DFT results

isolated Ir adatom on Au(111) under 1.5% biaxial tensile strain / transition-state theory on RPBE with r2SCAN+rVV10's prefactor (remark: not checked against measurements; functionals disagree on its spin; only a scale, as the barrier is under 3 kT) / jump rate per path along the easiest diffusion direction at 250 °C 1.4e+11 s⁻¹ / jump rate per path along the easiest diffusion direction at 400 °C 2.7e+11 s⁻¹
the gas-phase ligand exchange MoHCp(CO)3 + Al(CH3)3 → Mo(CH3)Cp(CO)3 + AlH(CH3)2 / ωB97X-D3(BJ) / entropy of the singlet transition state relative to the separated reactants at 298 K and 1 bar -196.1 J/(mol K) / zero-point energy correction to the activation enthalpy from separated reactants (singlet pathway) 5.2 kJ mol⁻¹
beta-Si3N4, O(N)-Si(N) pair, charge -1, spin 1/2, on the N site with 3 Si at a mean 1.74 Å and the N site with 3 Si at a mean 1.74 Å, about C1 symmetry, nucleus: N with 3 Si at 1.72 to 1.78 Å, 1.78 Å from the atom with the most spin / r2SCAN on HSE06 geometries (remark: in a test radical the isotropic part was over 25% off the all-electron value) / isotropic hyperfine parameter A_iso of ¹⁴N 16.8 MHz / ¹⁴N anisotropic hyperfine constant b (A∥ = a + 2b) 1.80 MHz
θ-Al2O3 [C2/m], Hf on Al's site next to Si on Al's site, charge -1, spin 1/2, on the Al site with 4 O at a mean 1.77 Å and the Al site with 6 O at a mean 1.93 Å, about Cs symmetry, nucleus: O with 2 Al at 1.76 to 1.78 Å and 1 Hf at 2.04 Å, 2.04 Å from the atom with the most spin, mean of 2 alike / r2SCAN on HSE06 geometries (remark: in a test radical the isotropic part was over 25% off the all-electron value) / isotropic hyperfine interaction with the oxygen-17 nucleus -34.3 MHz / uniaxial hyperfine constant b of the oxygen-17 nucleus (A∥ = a + 2b) -7.81 MHz
CH2OH_ads on rhodium (100) / r2SCAN+rVV10//rev-vdW-DF2 (remark: the same calculation in rev-vdW-DF2 missed its lab check) / formation energy E_f with respect to gaseous CH4, H2O and H2 0.76 eV
the reaction BH2OC(CH3)(CHC(CH3)(O))* → BHOC(CH3)(CHC(CH3)(O))* + H* on Ir(111) / harmonic transition-state theory on RPBE//rev-vdW-DF2 (remark: a lower, chelated state may have been missed; the barrier may be far too high, as the path may not begin at the reactant's lowest pose; an earlier saddle may be higher) / log10 of the forward rate constant in s⁻¹ at 200 °C 10.5 / log10 of the forward rate constant in s⁻¹ at 300 °C 11.0 / log10 of the forward rate constant in s⁻¹ at 400 °C 11.3
O vacancy in a-SnO2, EF − E_CBM = 0, Δμ = 0 with respect to ½O2 / DFT-HSE06 (remark: a learned potential made the glass; not checked against measurements) / standard deviation of the formation energy over sites, charge state +2 0.57 eV
c-In2O3, Br(O), charge +2, spin 1/2, about C1 symmetry, nucleus: In with 4 O at 2.05 to 2.13 Å and 1 Br at 2.48 Å, 2.54 Å from the atom with the most spin / DD-PBE0 on HSE06 geometries / indium-115 quadrupole coupling constant eQV_zz/h 353 MHz / ∫(ρ↑ − ρ↓) dV over the atom's Voronoi cell -0.002 electrons
the reaction CH3OH* → CH3* + OH* on Mo(110) precovered with 2.7 CH2CHCH2 per nm², 1.12 nm² cell / rev-vdW-DF2 (remark: not checked against measurements) / reaction energy for separately adsorbed reactants and products -1.73 eV
CH3CHCHN(CH3)CH3_ad → N(CH3)2_ad + CH3CHCH_ad on NiSi(010) (Ni/Si-term., b < a < c) / harmonic transition-state theory on optB88-vdW//rev-vdW-DF2 (remark: the same calculation in rev-vdW-DF2 missed its lab check on barriers) / log10 of the forward rate constant in s⁻¹ at 200 °C 7.6 / log10 of the forward rate constant in s⁻¹ at 300 °C 8.8 / log10 of the forward rate constant in s⁻¹ at 400 °C 9.6 / common logarithm of the rate constant of the back reaction in s⁻¹ per site, at 300 °C and unit coverages 2.4 / reactive sticking coefficient at 300 °C (log10) 0.0
bare (-111) surface of monoclinic HfO2, Cl atom (in ClOS; bonded to S, and to Hf of the surface) of reacted SOCl2 (split into ClOS (on Hf and O) and Cl (on Hf)), adsorbed at a surface density of 0.76 × 10¹⁴ per cm² / PBEsol ΔSCF on r2SCAN+rVV10 geometries (remark: its lab check passed, but had no case like this; other products may be lower) / binding energy Eb of the chlorine 2p3/2 level with respect to the vacuum level of the surface without adsorbates (calibrated to one measured line) 204.13 eV
interstitial Mo in amorphous GeS2, +1 charge state, Fermi level at the middle of the gap, averaged over supercells using the most stable site in each / r2SCAN+rVV10 on r2SCAN geometries (remark: not checked against measurements; a learned potential made the glass; the guest binds to a flaw of the glass in some cells) / solution energy referenced to bulk Mo 0.09 eV / solution energy relative to a free Mo atom -5.89 eV
amorphous In-Zn mixed oxide with a molar In-to-Zn ratio of 1:1, In atom (bonded to 6 O at 2.12 to 2.23 Å), quenched sample no. 6, free of defects / HSE06 on r2SCAN geometries (remark: such values missed their lab check, which had only other elements; a learned potential made the glass; the sign means little, as η is near 1) / ¹¹⁵In NQCC (C_Q) -120 MHz
Ge-O hydrolysis step in acidic wet etching of GeO (modeled by the Ge(OH)-OGeOH cluster) with aqueous H3O⁺, 3 additional explicit H₂O, etchant at 1 mol L⁻¹, associative reaction path / LC-ωPBE-D3(BJ)/SMD//B3LYP-D4 (remark: this method missed its lab check) / largest free energy barrier at 25 °C measured from the reactants or any preceding minimum 32.0 kJ mol⁻¹ / log10 of the Eyring rate constant per bond (s⁻¹) at 25 °C and 1 M etchant 7.2
amorphous 2:1:3 indium-gallium-zinc oxide, O atom (bonded to 1 Ga and 3 Zn; 3.51 Å from the defect) at interstitial H (charge -1; as H on metal; nearest metals Zn at 1.5 Å, Zn at 1.8 Å, Zn at 1.9 Å, Zn at 2.9 Å and Zn at 3.4 Å) / HSE06 on r2SCAN geometries (remark: such values missed their lab check; a learned potential made the glass; usually not the lowest form at this charge; includes a lasting rearrangement of the glass) / C_Q (e²qQ/h) of ¹⁷O -2.72 MHz
*CH3CHCHC → *CH2CHCHC + *H on the Al/Ru-terminated RuAl(110) facet / RPBE//rev-vdW-DF2 / energy barrier for the surface reaction from the adsorbed initial state 0.73 eV